At the DFT-PBE level, rhombohedral MgGeO3 (magnesium metagermanate) in R-3c, No. 167 shows a formation energy of -1.87 eV per atom. Measurements on MgGeO3 (phase not stated) find a formation enthalpy of -1208.3 kJ/mol (298 K).

At the PET-OMAD-S (machine-learned potential) level, ScAlGaN3 in P3m1 shows a formation energy of -1.17 eV per atom.